First-principles data

| Crystal | Symmetry | System | Theory | ⟨κl⟩ (300 K, BTE, HSE06, one element assigned a different mass) [W/mK] | κL along the highest-κL direction with one element's mass modified (BTE, HSE06, 300 K) [W/mK] | Lowest directional κL at room temperature from the HSE06 phonon Boltzmann transport equation with one element's mass modified [W/mK] | Phonon thermal conductivity anisotropy (highest/lowest direction) at room temperature from the Boltzmann equation in HSE06, with mass substitution on one element | HSE06-BTE mean phonon thermal conductivity κph at room temperature with no isotope disorder and the mass of one element substituted [W/mK] | Phonon ⟨Γ/ω⟩ at room temperature (HSE06, BTE, modified mass for one element) [%] |
|---|---|---|---|---|---|---|---|---|---|
| AgTlS2 | I-42d | temperature: 300, mass of: Tl, mass: 55.9 | Boltzmann equation in the hybrid HSE06, with Tl's mass set to 55.9 | 1.45 | 1.62 | 1.37 | 1.18 | 1.46 | 3.80 |
| AlAgSi2As4 | I-4 | temperature: 300, grain: 50, mass of: Ag, mass: 300.0 | Boltzmann equation in the hybrid HSE06, with Ag's mass set to 300 | 8.76 | 9.17 | 7.94 | 1.16 | 8.83 | 0.74 |
| Be2MgN2 | P-3m1 | temperature: 300, grain: 20, mass of: Mg, mass: 11.5 | Boltzmann equation in the hybrid HSE06, with Mg's mass set to 11.5 | 61.56 | 71.96 | 40.77 | 1.76 | 66.78 | 0.45 |
| beta-B2O3 | - | temperature: 300, mass of: B, mass: 27.0 | Boltzmann equation in the hybrid HSE06, with B's mass set to 27 | 88.83 | 96.73 | 80.35 | 1.20 | 93.42 | 0.56 |